First-principles data

freestanding (100)-oriented HfO₂ thin film 6 cation layers thick, cut from the ferroelectric orthorhombic Pca2_1 phase, Nd-doped in the second cation plane, 2 Hf replaced and 1 O removed per 1×2 cell of 51 Å², no adsorbates, polar axis c by r²SCAN+rVV10 (remark: not checked against measurements; the doped film is only metastable) → solution energy (taking up hexagonal Nd2O3 and giving off monoclinic HfO2) 0.657 eV per Nd, change on doping in the vacuum-level step (face near the dopants minus far face) -0.96 eV
freestanding (100)-oriented Hf₀.₅Zr₀.₅O₂ thin film 6 cation layers thick, cut from the ferroelectric orthorhombic Pca2_1 phase, polar axis c, Hf and Zr in alternating planes, 1×2 cell, bare, doped with 2 Nd for Hf and 1 O vacancy per 51 Å² cell, dopants in the outermost cation layer at the face with the lower vacuum level before doping by PBEsol on r²SCAN+rVV10 geometries (remark: not checked against measurements; the doped film is only metastable) → solution energy (taking up hexagonal Nd2O3 and giving off monoclinic HfO2) -0.227 eV per Nd, change on doping in the vacuum-level step (face with the higher vacuum level before doping minus face with the lower vacuum level before doping) 1.63 eV